First-principles data

| crystal | case | functional | remark | result |
|---|---|---|---|---|
| amorphous Ga₂O₃ | Ga atom (bonded to 5 O; to 4 O without the defect; 3.37 Å from the defect) at an O vacancy (charge +2; the missing O was bonded to 3 Ga; nearest metals Ga at 2.1 Å, Ga at 2.1 Å, Ga at 2.3 Å, Ga at 2.7 Å and Ga at 3.1 Å) | LAK on r²SCAN geometries | such values missed their lab check; a learned potential made the glass | gallium-71 quadrupolar coupling C_Q 21.7 MHz |
| amorphous InGaZnO₄ | Ga atom (bonded to 4 O at 1.81 to 1.90 Å) (the higher in coupling of 2 such), defect-free, melt-quenched sample 5 | LAK on r²SCAN geometries | such values missed their lab check; a learned potential made the glass | gallium-71 quadrupolar coupling C_Q 17.4 MHz |
| amorphous In-Ga-Zn oxide (In:Ga:Zn = 2:3:1) | Ga atom (bonded to 4 O; 2.65 Å from the defect) at interstitial H (charge -1; as a hydroxyl; nearest metals Ga at 2.5 Å, Ga at 2.7 Å, In at 2.8 Å, In at 3.0 Å and Ga at 3.2 Å) | LAK on r²SCAN geometries | such values missed their lab check; a learned potential made the glass; it may ionize in a larger cell; metals trap two of the electrons, and in HSE06 such forms are almost never as stable as charge +1 | gallium-71 quadrupolar coupling C_Q 16.5 MHz |
| amorphous In-Ga-Zn-O (In:Ga:Zn = 1:3:2) | Ga atom (bonded to 5 O; 2.42 Å from the defect) at an O vacancy holding two H (charge +2; as one H on metal and a hydroxyl; the missing O was bonded to 1 In, 1 Ga and 2 Zn; nearest metals Ga at 1.7 Å, Zn at 2.1 Å, Zn at 2.3 Å, In at 2.8 Å and Ga at 3.5 Å) | DFT-r2SCAN | such values missed their lab check; a learned potential made the glass; the sign means little, as η is near 1 | gallium-71 quadrupolar coupling C_Q -7.0 MHz; η_Q 0.97 |
| amorphous GaZnO_x (Ga/Zn = 5/1) | Ga atom (bonded to 4 O; 3.76 Å from the defect) at interstitial H (charge +1; as a hydroxyl; nearest metals Ga at 2.4 Å, Zn at 2.4 Å, Ga at 2.6 Å, Ga at 3.1 Å and Ga at 3.2 Å) | HSE06 on r²SCAN geometries | such values missed their lab check; a learned potential made the glass | gallium-71 quadrupolar coupling C_Q 23.4 MHz |
| amorphous In-Ga-Zn oxide (In:Ga:Zn = 1:3:6) | Ga atom (with a share of the trapped electrons; neighbours O at 1.82, 1.87 and 1.93 Å; nearest metal Ga at 2.34 Å; 4.9 Å from the defect) at interstitial H (charge -1; as a hydroxyl; nearest metals Ga at 2.4 Å, Zn at 2.5 Å, Zn at 2.6 Å, Zn at 2.7 Å and Ga at 2.9 Å) | DFT-r2SCAN | such values missed their lab check; a learned potential made the glass; metals trap two of the electrons, and in HSE06 such forms are almost never as stable as charge +1; includes a lasting rearrangement of the glass; the sign means little, as η is near 1 | gallium-71 quadrupolar coupling C_Q -18.8 MHz; η_Q 0.94 |
| amorphous InGaO_x (In/Ga = 1/1) | Ga atom (bonded to 5 O; 3.65 Å from the defect) at interstitial H (charge +1; as a hydroxyl; nearest metals In at 2.6 Å, In at 2.7 Å, Ga at 2.8 Å, In at 2.8 Å and Ga at 2.9 Å) | LAK on r²SCAN geometries | such values missed their lab check; a learned potential made the glass | gallium-71 quadrupolar coupling C_Q -19.8 MHz |
| amorphous In-Ga-Zn oxide (In:Ga:Zn = 5:1:3) | Ga atom (bonded to 5 O at 1.88 to 2.01 Å), defect-free, quenched sample 3 | LAK on r²SCAN geometries | such values missed their lab check; a learned potential made the glass | gallium-71 quadrupolar coupling C_Q -15.5 MHz |
| amorphous In-Ga-Zn oxide (In:Ga:Zn = 1:1:2) | Ga atom (bonded to 4 O; 3.22 Å from the defect) at an O vacancy (charge 0; the missing O was bonded to 2 Ga and 1 Zn; nearest metals Ga at 1.5 Å, Ga at 1.8 Å, Ga at 3.2 Å, Zn at 3.3 Å and Zn at 3.4 Å) | DFT-r2SCAN | such values missed their lab check; a learned potential made the glass; includes a lasting rearrangement of the glass; the sign means little, as η is near 1 | gallium-71 quadrupolar coupling C_Q 14.3 MHz; η_Q 0.93 |
| amorphous In-Ga-Zn-O (In:Ga:Zn = 2:1:1) | Ga atom (bonded to 4 O at 1.81 to 1.89 Å), defect-free, melt-quenched sample 6 | LAK on r²SCAN geometries | such values missed their lab check; a learned potential made the glass | gallium-71 quadrupolar coupling C_Q 20.7 MHz |
| amorphous GaZnO_x (Ga/Zn = 1/5) | Ga atom (bonded to 4 O at 1.81 to 1.90 Å), defect-free, melt-quenched sample 2 | LAK on r²SCAN geometries | such values missed their lab check; a learned potential made the glass | gallium-71 quadrupolar coupling C_Q -16.9 MHz |
| amorphous In-Ga-Zn-O (In:Ga:Zn = 2:2:1) | Ga atom (bonded to 5 O; 2.70 Å from the defect) at interstitial H (charge -1; as a hydroxyl; nearest metals Zn at 2.3 Å, Zn at 2.4 Å, Ga at 2.7 Å, Zn at 2.7 Å and Ga at 2.7 Å) | HSE06 on r²SCAN geometries | such values missed their lab check; a learned potential made the glass; the structure isn't a minimum in HSE06; metals trap two of the electrons, and in HSE06 such forms are almost never as stable as charge +1; the sign means little, as η is near 1 | gallium-71 quadrupolar coupling C_Q -22.1 MHz |